Simulation summary

a-InGaZnO (In:Ga:Zn = 10:1:1), O atom (neighbours In at 2.04 Å (which has 5 O), In at 2.11 Å (5 O), In at 2.14 Å (5 O); 2.62 Å from the defect) at an O vacancy (charge +2; the missing O was bonded to 4 In; nearest metals In at 2.1 Å, In at 2.4 Å, In at 2.4 Å, In at 2.7 Å and In at 3.6 Å), 1 eV broadening, energy scale calibrated to ZnO's measured peak by r2SCAN with a full core hole (remark: not checked against measurements; a learned potential made the glass) -> X-ray absorption cross-section σ at O K-edge peak 1 of 4 0.80 Mb, oxygen K-edge photoabsorption cross section at peak 2 of 4 0.84 Mb, σ_abs at the 3rd of 4 O K-edge peaks 0.54 Mb, photoabsorption cross-section σ at O K-edge peak 4 of 4 0.50 Mb
amorphous In-Zn oxide (In:Zn = 5:1), O atom (neighbours In at 2.08 Å (which has 5 O), Zn at 2.11 Å (4 O), In at 2.20 Å (5 O), In at 2.36 Å (6 O); 2.85 Å from the defect) at an O vacancy (charge 0; the missing O was bonded to 2 In and 1 Zn; nearest metals Zn at 1.7 Å, In at 2.1 Å, In at 2.5 Å, Zn at 2.7 Å and In at 3.0 Å), 1 eV broadening, energy scale calibrated to ZnO's measured peak by r2SCAN with half a core hole (remark: not checked against measurements; a learned potential made the glass; it may ionize in a larger cell) -> X-ray absorption cross-section σ at O K-edge peak 1 of 3 1.44 Mb, oxygen K-edge photoabsorption cross section at peak 2 of 3 0.76 Mb, σ_abs at the 3rd of 3 O K-edge peaks 0.45 Mb
a-InGaZnO (In:Ga:Zn = 5:1:6), O atom (neighbours Ga at 1.89 Å (which has 4 O), Zn at 1.96 Å (4 O), In at 2.24 Å (5 O), Zn at 2.27 Å (5 O)), defect-free, quenched sample 6, 1 eV broadening, energy scale calibrated to ZnO's measured peak by LAK with a full core hole on r2SCAN geometries (remark: not checked against measurements; a learned potential made the glass) -> maximum cross section σ_max of the sole O K-edge absorption peak 1.16 Mb
amorphous In-Ga-Zn oxide (In:Ga:Zn = 1:3:6), O atom (neighbours Ga at 1.83 Å (which has 4 O), Zn at 1.92 Å (4 O), Zn at 1.93 Å (4 O)), defect-free, quenched sample 8, 1 eV broadening, energy scale calibrated to ZnO's measured peak by r2SCAN with half a core hole (remark: not checked against measurements; a learned potential made the glass) -> X-ray absorption cross-section σ at O K-edge peak 1 of 3 1.09 Mb, oxygen K-edge photoabsorption cross section at peak 2 of 3 1.17 Mb, σ_abs at the 3rd of 3 O K-edge peaks 0.50 Mb
amorphous Ga-Zn oxide (Ga:Zn = 1:2), O atom (neighbours Ga at 1.81 Å (which has 4 O), Ga at 1.83 Å (4 O), Zn at 1.99 Å (4 O)), defect-free, quenched sample 1, 1 eV broadening, energy scale calibrated to ZnO's measured peak by LAK with a full core hole on r2SCAN geometries (remark: not checked against measurements; a learned potential made the glass) -> X-ray absorption cross-section σ at O K-edge peak 1 of 3 1.21 Mb, oxygen K-edge photoabsorption cross section at peak 2 of 3 0.91 Mb, σ_abs at the 3rd of 3 O K-edge peaks 0.33 Mb
a-GaZnO (Ga:Zn = 2:1), O atom (of a hydroxyl; neighbours Ga at 1.86 Å (which has 4 O), Zn at 1.93 Å (4 O); H at 1.001 Å; 1.0 Å from the defect) at interstitial H (charge +1; as a hydroxyl; nearest metals Zn at 2.3 Å, Ga at 2.4 Å, Zn at 2.6 Å, Zn at 2.8 Å and Ga at 3.1 Å), 1 eV broadening, energy scale calibrated to ZnO's measured peak by r2SCAN with a full core hole (remark: not checked against measurements; a learned potential made the glass) -> maximum cross section σ_max of the sole O K-edge absorption peak 1.50 Mb
a-InGaO (In:Ga = 1:5), O atom (neighbours Ga at 1.88 Å (which has 4 O), Ga at 1.88 Å (4 O), Ga at 1.94 Å (4 O); 2.22 Å from the defect) at an O vacancy (charge +2; the missing O was bonded to 2 In and 2 Ga; nearest metals Ga at 1.7 Å, Ga at 2.2 Å, In at 2.5 Å, In at 2.9 Å and Ga at 3.1 Å), 1 eV broadening, energy scale calibrated to ZnO's measured peak by r2SCAN with half a core hole (remark: not checked against measurements; a learned potential made the glass; includes a lasting rearrangement of the glass) -> X-ray absorption cross-section σ at O K-edge peak 1 of 3 1.53 Mb, oxygen K-edge photoabsorption cross section at peak 2 of 3 1.11 Mb, σ_abs at the 3rd of 3 O K-edge peaks 0.50 Mb
a-InGaZnO (In:Ga:Zn = 3:2:1), mean spectrum of 8 random O atoms, defect-free, quenched sample 3, 1 eV broadening, energy scale calibrated to ZnO's measured peak by LAK with a full core hole on r2SCAN geometries (remark: not checked against measurements; a learned potential made the glass) -> X-ray absorption cross-section σ at O K-edge peak 1 of 2 0.91 Mb, oxygen K-edge photoabsorption cross section at peak 2 of 2 0.75 Mb
low-density amorphous InGaZnO4 (5.53 g/cm³), O atom (neighbours Ga at 1.87 Å (which has 4 O), Zn at 1.89 Å (4 O), In at 2.06 Å (5 O); 3.23 Å from the defect) at an O vacancy (charge 0; the missing O was bonded to 1 Ga and 3 Zn; nearest metals Zn at 1.7 Å, Ga at 1.8 Å, Zn at 2.2 Å, Zn at 3.3 Å and Zn at 3.5 Å), 1 eV broadening, energy scale calibrated to ZnO's measured peak by r2SCAN with a full core hole (remark: not checked against measurements; a learned potential made the glass) -> X-ray absorption cross-section σ at O K-edge peak 1 of 3 0.87 Mb, oxygen K-edge photoabsorption cross section at peak 2 of 3 0.78 Mb, σ_abs at the 3rd of 3 O K-edge peaks 0.81 Mb
amorphous In-Ga-Zn oxide (In:Ga:Zn = 1:4:1), O atom (neighbours Ga at 1.85 Å (which has 4 O), Ga at 1.88 Å (4 O), Ga at 1.89 Å (5 O); 3.83 Å from the defect) at an O vacancy (charge +2; the missing O was bonded to 1 In and 2 Ga; nearest metals Ga at 2.1 Å, In at 2.1 Å, Ga at 2.6 Å, Ga at 3.0 Å and In at 3.5 Å), 1 eV broadening, energy scale calibrated to ZnO's measured peak by r2SCAN with half a core hole (remark: not checked against measurements; a learned potential made the glass) -> X-ray absorption cross-section σ at O K-edge peak 1 of 3 1.20 Mb, oxygen K-edge photoabsorption cross section at peak 2 of 3 1.14 Mb, σ_abs at the 3rd of 3 O K-edge peaks 0.69 Mb
a-InGaZnO (In:Ga:Zn = 1:2:1), O atom (neighbours Ga at 1.84 Å (which has 5 O), Ga at 1.86 Å (4 O), In at 2.15 Å (5 O)), defect-free, quenched sample 6, 1 eV broadening, energy scale calibrated to ZnO's measured peak by r2SCAN with a full core hole (remark: not checked against measurements; a learned potential made the glass) -> X-ray absorption cross-section σ at O K-edge peak 1 of 3 0.90 Mb, oxygen K-edge photoabsorption cross section at peak 2 of 3 1.13 Mb, σ_abs at the 3rd of 3 O K-edge peaks 0.32 Mb
amorphous Ga-Zn oxide (Ga:Zn = 1:1), O atom (neighbours Ga at 1.84 Å (which has 4 O), Zn at 1.90 Å (4 O), Zn at 1.92 Å (5 O)), defect-free, quenched sample 4, 1 eV broadening, energy scale calibrated to ZnO's measured peak by LAK with a full core hole on r2SCAN geometries (remark: not checked against measurements; a learned potential made the glass) -> X-ray absorption cross-section σ at O K-edge peak 1 of 3 1.08 Mb, oxygen K-edge photoabsorption cross section at peak 2 of 3 1.11 Mb, σ_abs at the 3rd of 3 O K-edge peaks 0.46 Mb
a-GaZnO (Ga:Zn = 1:5), O atom (of a hydroxyl; neighbours Ga at 1.84 Å (which has 4 O), Zn at 2.03 Å (4 O); H at 0.987 Å; 0.99 Å from the defect) at interstitial H (charge +1; as a hydroxyl; nearest metals Zn at 2.3 Å, Zn at 2.4 Å, Zn at 2.4 Å, Ga at 2.6 Å and Zn at 3.1 Å), 1 eV broadening, energy scale calibrated to ZnO's measured peak by r2SCAN with half a core hole (remark: not checked against measurements; a learned potential made the glass; includes a lasting rearrangement of the glass) -> maximum cross section σ_max of the sole O K-edge absorption peak 1.27 Mb
a-InGaZnO (In:Ga:Zn = 1:3:2), mean spectrum of 8 random O atoms, defect-free, quenched sample 6, 1 eV broadening, energy scale calibrated to ZnO's measured peak by r2SCAN with a full core hole (remark: not checked against measurements; a learned potential made the glass) -> maximum cross section σ_max of the sole O K-edge absorption peak 1.14 Mb
a-InZnO (In:Zn = 1:2), O atom (neighbours Zn at 1.96 Å (which has 4 O), Zn at 2.09 Å (4 O), Zn at 2.10 Å (4 O), In at 2.21 Å (5 O); 3.03 Å from the defect) at an O vacancy (charge +2; the missing O was bonded to 4 Zn; nearest metals Zn at 2.0 Å, Zn at 2.4 Å, Zn at 2.8 Å, Zn at 2.8 Å and Zn at 3.1 Å), 1 eV broadening, energy scale calibrated to ZnO's measured peak by r2SCAN with half a core hole (remark: not checked against measurements; a learned potential made the glass; includes a lasting rearrangement of the glass) -> X-ray absorption cross-section σ at O K-edge peak 1 of 4 1.21 Mb, oxygen K-edge photoabsorption cross section at peak 2 of 4 0.99 Mb, σ_abs at the 3rd of 4 O K-edge peaks 0.49 Mb, photoabsorption cross-section σ at O K-edge peak 4 of 4 0.50 Mb
a-InGaO (In:Ga = 1:2), O atom (neighbours Ga at 1.84 Å (which has 4 O), Ga at 1.87 Å (4 O), Ga at 1.88 Å (4 O)), defect-free, quenched sample 1, 1 eV broadening, energy scale calibrated to ZnO's measured peak by r2SCAN with a full core hole (remark: not checked against measurements; a learned potential made the glass) -> X-ray absorption cross-section σ at O K-edge peak 1 of 3 0.98 Mb, oxygen K-edge photoabsorption cross section at peak 2 of 3 1.32 Mb, σ_abs at the 3rd of 3 O K-edge peaks 0.42 Mb